Computed values

acid–base equilibrium [Cu(NH$_3$)(H$_2$O)$_4$]²⁺ ⇌ H⁺ + [Cu(NH$_3$)(OH)(H$_2$O)$_3$]⁺ in aqueous medium; ωB97M-V/SMD//B3LYP-D4 with no outer waters and a literature proton hydration energy (remark: this method missed its lab check; the method's mean absolute error on like measurements is 4.1 log units); ionisation constant pKa at 25 °C 3.9; ΔG°_rxn(25 °C) 22.5 kJ/mol
nitrogen-on-oxygen substitutional defect in InGaZnO$_4$ (amorphous, 3 K/ps cooling), nearest neighbors of the original O atom: Ga (1.85 Å), Zn (1.97 Å), Zn (2.14 Å), In (2.21 Å); HSE06 hybrid DFT (remark: a learned potential made the glass; not checked against measurements, and a related check on crystals missed; a single hole may be bound too weakly; one site in one model); (0/-) CTL below the CBM 0.98 eV; acceptor ionization energy (0/-) 1.56 eV
the aqueous cleavage of the Sn-O bond of Sn(OH)3-OSn(OH)3 (a cluster model of SnO2) by acid hydrolysis with H3O⁺, 2 further explicit waters, etchant at 1 mol/L, hydrolysis; ωB97M-V/SMD//B3LYP-D4 (remark: this method missed its lab check; includes the metal's uptake of water; the metal may hold too few waters; forms with a further bridge, which can be much lower, were left out); ΔG(separated reactants → reactant complex) at 25 °C -83.7 kJ/mol; ΔG‡ (Sn–O cleavage, 25 °C, vs. separated reactants) -28.7 kJ/mol; Gibbs free energy change from the separated reactants to the product complex at 25 °C -34.9 kJ/mol
amorphous In-Ga-Zn oxide (In:Ga:Zn = 1:3:2), Ga atom (neighbours O at 1.85, 1.88 and 1.89 Å; nearest metal Ga at 2.87 Å; 1.87 Å from the defect) with the most spin in its sphere at an O vacancy holding one H (charge 0; as H on metal; the missing O was bonded to 3 Ga; nearest metals Ga at 1.9 Å, Ga at 1.9 Å, Ga at 2.0 Å, Ga at 3.3 Å and Ga at 3.3 Å); r2SCAN meta-GGA (remark: a learned potential made the glass; it may ionize in a larger cell; this form is never the stable one in HSE06); local s spin magnetization inside the PAW sphere 0.180 electrons; p-projected spin density integrated over the atomic PAW sphere 0.126 electrons; local d spin magnetization in the PAW sphere 0.000 electrons
GaN (wurtzite), Er content 8.33% of cation sites, fully relaxed, single Ga$_{44}$Er$_4$N$_{48}$ SQS; r2SCAN+rVV10 (remark: not checked against measurements); kt2 (electromechanical coupling) 3.3 %
rhombohedral platinum tribromide (R-3); RPBE//rev-vdW-DF2 (remark: not checked against measurements); Gibbs formation energy at 200 °C under 1 bar Br$_2$, from solid Pt, harmonic phonons 0.088 eV per atom; Gibbs formation energy at 300 °C under 1 bar Br$_2$, from solid Pt, harmonic phonons 0.148 eV per atom; Gibbs formation energy at 400 °C under 1 bar Br$_2$, from solid Pt, harmonic phonons 0.208 eV per atom
hcp lead (P6$_3$/mmc), r2SCAN-optimized geometry; LAK; ρλ along the a axis at constant λ 9.10 ×10⁻¹⁶ Ω m²; ρλ along the c axis at constant λ 7.92 ×10⁻¹⁶ Ω m²; product of bulk resistivity and electron mean free path ρ$_{0λ}$ (constant λ, conductivity averaged over directions) 8.67 ×10⁻¹⁶ Ω m²
MgSiO$_3$ glass, reaction Si-O + NH3 → Si-NH2 + H-O of one molecule with one Si-O bond, one typical bond, r = 1.63 Å, θ(Si–O–Si) = 125°, nearest neighbors of attacked Si: 4 O, of leaving O: 2 Si; rev-vdW-DF2 on r2SCAN+rVV10 geometries (remark: barely checked against measurements; a learned potential made the glass; other bonds change too; probably about 0.2 eV too low, to judge by coupled cluster on molecules; the search is unsure in glasses with a metal; includes the molecule's move from another atom, where it may react more easily); activation barrier ΔE‡ referenced to the molecule's most stable precursor state at the bond 3.74 eV
clean TiN(100), tricarbonyl(trimethylenemethane)ruthenium adsorbed on a full inhibitor layer of acetylacetone (enol) (bound by Hacac → C5H7O2* + ½ H2; 3.4 per nm²), surface cell area 1.78 nm², p = 10 Pa; transition-state theory on optB88-vdW//r2SCAN+rVV10 (remark: not checked against measurements; its electronic state is in doubt; with estimated vibrations); common logarithm of the fraction of sites occupied by the intact molecule at equilibrium at 250 °C, disregarding reactions -8.8
the gas-phase reaction GaMe2(CH2SiMe3) → GaMe2 + CH2SiMe3; a collision-limit estimate on CCSD(T)//PBE0-D3(BJ) (remark: not checked against measurements); log₁₀ of the upper-bound high-pressure-limit rate coefficient in s⁻¹ at 200 °C -16.7; log₁₀ of the upper-bound high-pressure-limit rate coefficient in s⁻¹ at 300 °C -10.4; log₁₀ of the upper-bound high-pressure-limit rate coefficient in s⁻¹ at 400 °C -5.9
gas-phase electron-impact dissociative ionization e + BBr$_2$I → BBrI⁺ + Br + 2e; PBE0-D3(BJ)//ωB97X-D3(BJ) (remark: not checked against measurements); thermodynamic threshold (T = 0 K) 11.19 eV
O-site N in amorphous In-Zn mixed oxide ([In]:[Zn] = 2:1), oxygen site, original nearest neighbors: Zn 1.90 Å, In 2.05 Å, In 2.08 Å; r2SCAN meta-GGA (remark: a learned potential made the glass; not checked against measurements, and a related check on crystals missed; a single hole may be bound too weakly; one site in one model); donor ionization energy (+/0) 0.19 eV; (+/0) CTL above the VBM 0.72 eV
α-cristobalite SiO2(101) with 4.9 single silanols per nm², reaction O-ZrCl3* + H2O + H2O → O-ZrCl2(OH)* + HCl + H2O (co-reactant's ligand exchange; following O-H* + ZrCl4 → O-ZrCl3* + HCl; the grafted Zr is bonded to one O and one OH of the surface), 1.63 nm² cell; r2SCAN+rVV10; product-state bond length of the newly formed Zr–O bond 1.89 Å
gas-phase reaction YCl2(NiPr2) → YCl2 + NiPr2; a collision-limit estimate on CCSD(T)//PBE0-D3(BJ) (remark: not checked against measurements); log₁₀ of the upper-bound high-pressure-limit rate coefficient in s⁻¹ at 200 °C -23.5; log₁₀ of the upper-bound high-pressure-limit rate coefficient in s⁻¹ at 300 °C -15.9; log₁₀ of the upper-bound high-pressure-limit rate coefficient in s⁻¹ at 400 °C -10.6
gas-phase reaction Ta(OMe)5 + H2S → Ta(OMe)4(SH) + MeOH; ωB97M(2)//PBE0-D3(BJ) (remark: not checked against measurements; the saddle lies below the separated products; the barrier from the reactants' complex may be much higher); ΔH‡ (298 K), one step, relative to separated reactants 4.1 kJ/mol
Al-doped monoclinic ZrO$_2$ (P21/c) with Al on 6.25% of cation sites and charge-compensating vacancies on 1.56% of O sites, ε$_{xx}$ = ε$_{yy}$ = +1% referred to the polar phase's (001) plane, this phase's own lowest-energy orientation, one SQS realization, Zr$_{30}$Al$_2$O$_{63}$; DFT (PBEsol) (remark: not checked against measurements); calculated band gap (counting any defect levels) 3.6 eV
bare (100)-oriented silicon surface with asymmetric dimers in a primitive (2×2) pattern, Si atom (in SiH3; bonded to 3 H, and to Si of the surface) of reacted SiH3Cl (split into SiH3 (on Si) and Cl (on Si)), surface concentration Γ = 0.85 nm⁻²; r2SCAN ΔSCF on r2SCAN+rVV10 geometries (remark: not checked against measurements; other products may be lower); chemical shift of the silicon 2p3/2 binding energy relative to silicon bound to 3 H and Cl in SiH$_3$Cl vapour -2.89 eV; initial-state part of the Si 2p3/2 shift (relative to Si bonded to 3 H and Cl in gaseous SiH3Cl) -0.57 eV; final-state (screening) part of the Si 2p3/2 shift (relative to Si bonded to 3 H and Cl in gaseous SiH3Cl) -2.32 eV
Ir(111) surface with a 1/4 ML (2×2) oxygen overlayer in fcc hollow sites, C atom (bonded to O and 2 C, and to O of the surface) of intact adsorbed acetylacetone (enol), surface concentration Γ = 0.98 nm⁻²; RPBE ΔSCF on r2SCAN+rVV10 geometries (remark: its lab check passed, but had no case like this; a bond of the surface opens); carbon 1s electron binding energy below the Fermi level after calibration against a single experimental peak 286.63 eV
H interstitial near the interface of pseudomorphic Al$_{0.25}$Ga$_{0.75}$N with GaN(0001), 5.0 Å into the Al0.25Ga0.75N from interface 1, the Ga face, (0001), of GaN against Al0.25Ga0.75N, bonded to 1 N at charge +1, bonded to 1 Al + 2 Ga at charge -1; HSE06 hybrid DFT (remark: one site in one model; one charge is only metastable; this method missed its lab check); Fermi level position above the GaN VBM where the stable charge state changes between +1 and 0 3.58 eV; E$_c$ − E(+1/0), GaN -0.36 eV; Fermi level position above the Al$_{0.25}$Ga$_{0.75}$N VBM where the stable charge state changes between +1 and 0 3.74 eV; E$_c$ − E(+1/0), Al$_{0.25}$Ga$_{0.75}$N -0.03 eV
gas-phase electron-impact dissociative ionization e + SiF$_3$ → SiF$_2$⁺ + F + 2e; B2GP-PLYP-D3(BJ)//ωB97X-D3(BJ) (remark: not checked against measurements); thermodynamic threshold (T = 0 K) 15.15 eV
the Σ17 (530)[001] symmetric tilt grain boundary in bcc Mo; DFT (PBEsol) (remark: not checked against measurements); work of separation per unit area 4.83 J m⁻²
isolated neutral Rb–Os atom pair, energetically lowest electronic state obtained; scalar-relativistic r2SCAN; highest occupied molecular orbital energy at a separation of 0.8 Å -4.12 eV; highest occupied molecular orbital energy at a separation of 0.9 Å -5.69 eV; highest occupied molecular orbital energy at a separation of 1 Å -5.29 eV; highest occupied molecular orbital energy at a separation of 1.1 Å -4.94 eV; highest occupied molecular orbital energy at a separation of 1.2 Å -4.72 eV; highest occupied molecular orbital energy at a separation of 1.3 Å -4.57 eV
the gas-phase dissociation GaCl3(CO) → GaCl2(CO) + Cl; ωB97M-V//ωB97X-D3(BJ) (remark: not checked against measurements); bond cleavage energy at 0 K 4.25 eV
[WO$_4$]²⁻(aq) + C$_3$H$_4$O$_4$(aq) ⇌ [WO$_2$(C$_3$H$_2$O$_4$)(OH)$_2$]²⁻(aq), ligand, in any protonation state: malonate; ωB97M-V/SMD//B3LYP-D4 with no outer waters (remark: not checked against measurements, and ωB97M-V/SMD's mean absolute error on binding constants is 8.1 log units); decadic logarithm of K$_{eq}$ at 25 °C 8.7; ΔG°_rxn(25 °C) -49.9 kJ/mol
Cd on free-standing divacancy graphene; r2SCAN+rVV10 (remark: this method missed its lab check); E$_{ads}$ at the most favorable site, referenced to the isolated atom, positive for binding 1.40 eV; energy of the transition state for crossing the sheet, with the free atom as zero 0.64 eV; relative energy of the deepest site (zero: Cd atom in its bulk) -0.08 eV; ΔE$_{TS}$ for passing through the sheet (ref. bulk Cd) 1.97 eV; energy of the lowest-energy site referenced to the adatom on the pristine sheet -1.23 eV; energy at the top of the pass-through path measured from the adatom state on the pristine monolayer 0.81 eV
surface-hydroxylated bixbyite In$_2$O$_3$(111) (3.4 × 10¹⁴ bridging OH/cm²) after HCl uptake of 4.5 × 10¹⁴ cm⁻², 1.78 nm^2 surface supercell; rev-vdW-DF2//r2SCAN+rVV10 (remark: a rebuilt layer, which a real surface needn't reach); change in vacuum level on surface modification, aligned to the potential in the slab interior 1.99 eV
a 4-atom Rh cluster on bare wurtzite ZnO(10-10), lowest form found, unreacted with the surface; DFT (PBEsol) (remark: the same calculation in r2SCAN+rVV10 missed its lab check; rests on an intact structure that is metastable against reacting with the surface; its magnetic state differs between methods); dissociation energy into adsorbed 2-atom and 2-atom clusters 2.67 eV
otherwise H-terminated Ge(001)-(2×1), reaction SnH3* → SnH* + H2(g) (elimination from an adsorbed fragment; the group's H leaves with one of its own H atoms) at the two atoms of one dimer (Ge-SnH3 and Ge-H), periodic surface cell, 2.56 nm²; transition-state theory on RPBE//r2SCAN+rVV10 (remark: not checked against measurements; a higher saddle may lie on the way; a lower path may exist; the surface rearranged as it relaxed); log10 of k in 1/s for the activated step at a temperature of 300 °C 2.3; log10 of k in 1/s for the activated step at a temperature of 400 °C 3.9; log10 of k in 1/s for the activated step at a temperature of 500 °C 5.0
Tl-substituted SiGe (F-43m, Si-site dopant fraction 6.25%, dopant concentration 1.5×10²¹ cm⁻³), ordered alloy, periodic dopants in charge state q = 0, undoped lattice parameters from r2SCAN, w/o SOC; LAK on r2SCAN geometries (remark: not checked against measurements); cell volume times rms matrix element of the dopant potential between valence states separated by 0.80 Å⁻¹ and lying 0.36 eV from the band edge 180 eV Å³
amorphous indium-zinc oxide (1:1 In:Zn), O atom (neighbours Zn at 1.98 Å (which has 4 O), In at 2.14 Å (5 O), In at 2.15 Å (5 O), In at 2.22 Å (5 O); 2.43 Å from the defect) at an O vacancy holding one H (charge +1; as H on metal; the missing O was bonded to 4 In; nearest metals In at 2.1 Å, In at 2.1 Å, In at 2.4 Å, In at 2.5 Å and In at 3.6 Å); LAK on r2SCAN geometries (remark: such values missed their lab check; a learned potential made the glass); ¹⁷O NMR quadrupolar coupling parameter C_Q 1.74 MHz; asymmetry η$_Q$ of the quadrupole coupling tensor 0.74
MgIn3 (Pm-3m), (111) top surface, current in that plane and perpendicular to [10-1], single crystal with fully diffuse surfaces; r2SCAN + a Boltzmann size-effect model (remark: not checked against measurements; its bulk resistivity comes from a calculation that missed its lab check); square-wire resistivity at 295 K and 5 nm linewidth 27.4 μΩ-cm; square-wire resistivity at 295 K and 10 nm linewidth 17.6 μΩ-cm; square-wire resistivity at 295 K and 20 nm linewidth 12.6 μΩ-cm
adsorbed SiCl$_3$I on the silicon-terminated (210) surface of HfSi (indexed with b < c < a); rev-vdW-DF2 (remark: this method missed its lab check; an adsorbate has partly split); adsorption energy ΔE$_{ads}$ (exothermic negative) -2.16 eV; reaction energy of formation from gaseous HCl, SiH$_4$, HI and H$_2$ -5.16 eV